Simulation summary

Nb2O5 glass, reaction Nb-O + H2S → Nb-SH + H-O of one molecule with one Nb-O bond, at the bond with the lowest transition state found by r2SCAN+rVV10 (remark: barely checked against measurements; a learned potential made the glass; probably about 0.2 eV too low, to judge by coupled cluster on molecules; the search is unsure in glasses with a metal; the molecule may have easier ways to react; the attacked bond doesn't fully break; a higher saddle may lie on the way) → activation energy E_a from the lowest-energy pre-reaction state at the bond 0.23 eV
α-cristobalite SiO2(101) with 4.9 single silanols per nm², etch step (*NH)(*O)2SiF + HCl(g) → (*NH)(*O)SiClF + *OH (HCl breaking the Si-O back bond; NH in place of one of the site's O neighbours), 1.63 nm² cell by HSE06-D3(BJ)//r2SCAN+rVV10 with a CCSD(T) cluster correction (remark: not checked against measurements) → pre-reaction adsorption energy (negative = favorable) -0.34 eV, product energy minus the sum of the isolated reactant energies 0.93 eV
third transition state in the aqueous cleavage of the Si-N bond of Si(OSiH3)2(NH2)-NHSiH3 (a cluster model of silicon oxynitride) by HF with H3PO4, 3 further explicit waters, etchant at 1 mol/L, its parts already together, associative path; at this point: Si-F forms and H transfer by B3LYP-D4/C-PCM → Si-N bond distance (bond to the leaving group) 1.942 Å, imaginary frequency (absolute value) 67 cm^-1, forming Si–F bond distance 2.741 Å, angle between the forming bond and the leaving-group bond 75 deg
platinum grain-boundary diffusion along the CSL Σ5 (310)[001] symmetric tilt boundary in face-centred cubic rhodium by GGA-PBEsol (remark: the same calculation in r2SCAN missed its lab check) → energy of substitutional Pt above the most favourable Pt configuration there 0.00 eV, energy of the Pt–vacancy complex on Rh sites above the most stable Pt configuration there 1.35 eV, energy of interstitial or interstitialcy Pt above the most favourable Pt configuration there 1.15 eV
an adatom of Al on free-standing monolayer GaTe by dielectric-dependent range-separated hybrid r2SCAN → favored charge state with the Fermi energy at the gap centre 1 e, largest stable q (signed) 1 e, most negative stable charge state -1 e
amorphous indium-zinc oxide (2:1 In:Zn), O atom (neighbours Zn at 1.94 Å (which has 4 O), In at 2.09 Å (6 O), In at 2.27 Å (6 O), In at 2.30 Å (6 O)), defect-free, quenched sample 3, 1 eV broadening, energy scale calibrated to ZnO's measured peak by r2SCAN with half a core hole (remark: not checked against measurements; a learned potential made the glass) → O K-edge absorption intensity at the top of peak 1 of 4 (as a cross section) 1.00 Mb, O K-edge XAS intensity at the top of peak 2 of 4 (as a cross section) 0.92 Mb, O K-edge absorption cross section at the 3rd of 4 peaks 0.77 Mb, σ_abs at the 4th of 4 O K-edge maxima 0.40 Mb
Ga2O3 in the amorphous phase, O atom (bonded to 3 Ga; 3.15 Å from the defect) (the higher in coupling of 2 such) at an O vacancy holding two H (charge +2; as one H on metal and a hydroxyl; the missing O was bonded to 3 Ga; nearest metals Ga at 1.7 Å, Ga at 2.1 Å, Ga at 2.9 Å, Ga at 3.3 Å and Ga at 3.4 Å) by r²SCAN (remark: such values missed their lab check; a learned potential made the glass) → ¹⁷O NMR quadrupolar coupling parameter C_Q 5.85 MHz, asymmetry parameter η of the electric field gradient tensor 0.17
reaction Ni(Me-amd)2* → Ni(Me-amd)* + Me-amd* on Al/Ni-terminated NiAl(110) precovered with 5.5 C2H5 per nm², 1.64 nm² cell, Me-amd: N,N'-dimethylacetamidinate by harmonic transition-state theory on optB88-vdW//rev-vdW-DF2 (remark: the same calculation in rev-vdW-DF2 missed its lab check on clean surfaces' barriers; the layer rearranges into a lower form than its reference; the barrier may be far too high, as the path may not begin at the reactant's lowest pose; counts from the reactant's rearranged layer; the top may be too high, as its layer is in a higher form than the reactant's; the search may have missed a lower arrangement of the layer; the barrier may be far too high, as the top wasn't joined to the reactant; getting through the layer probably has a higher barrier; no saddle, as the path falls straight to the products; may be too fast, as any rise to the separated fragments isn't counted) → log10 of the forward rate constant in s⁻¹ at 200 °C -5.3, log10 of the forward rate constant in s⁻¹ at 300 °C -3.1, log10 of the forward rate constant in s⁻¹ at 400 °C -1.5
(100) surface of β-ZrF4 with one ZrF4 unit added, reaction Zr(OH)3* + F* → ZrF(OH)3(g) at the added Zr atom (originally bonded to 6 F), 1.54 nm² cell by ωB97M-V//r2SCAN+rVV10 (remark: not checked against measurements) → E_des(etch product) 3.05 eV
wurtzite InN, W atom occupying an In lattice site, charge +3, no free-carrier scattering, averaged over directions by PBEsol (partly with r2SCAN force constants) + T-matrix and Boltzmann transport (remark: the same calculation in r2SCAN missed its lab check on dopants that give free carriers; the defect's scattering is probably a little low; from a small supercell, whose images affect the defect strongly; the host's gap nearly or wholly closes in this functional) → lattice thermal conductivity κ_L (300 K, 1e17 defects/cm³) 112 W m⁻¹ K⁻¹, lattice thermal conductivity at 300 K for a defect concentration of 1 × 10¹⁸ cm⁻³ 109 W m⁻¹ K⁻¹, κ_ph (T = 300 K, n_def = 1 × 10¹⁹ cm⁻³) 90.2 W m⁻¹ K⁻¹, κ_latt(300 K) at a defect concentration of 1×10²⁰ cm⁻³ 48.9 W m⁻¹ K⁻¹, κ_ph (T = 300 K, n_def = 1 × 10²¹ cm⁻³) 17.8 W m⁻¹ K⁻¹
aqueous oxidation of the Si-Si bond of Si(OH)3-SiH2PH2 (a cluster model of phosphorus-doped silicon) by HO2⁻, 3 further explicit waters, etchant at 1 mol/L, multistep oxidation by LC-ωPBE-D3(BJ)/SMD//B3LYP-D4 (remark: this method missed its lab check; the change with temperature is unreliable) → decadic logarithm of the Eyring–Polanyi rate per bond in s⁻¹ at 80 °C with etchant at 1 mol dm⁻³ 2.5
hexagonal NbN in P-6m2, hexagonal, Ir atom occupying a N lattice site by r²SCAN → Bader charge on Ir -1.16 e, atomic magnetic moment of iridium 0 μ_B, relaxation volume 17.1 Å3, minimum Ir-Nb distance 2.40 Å, minimum Ir-N distance 2.95 Å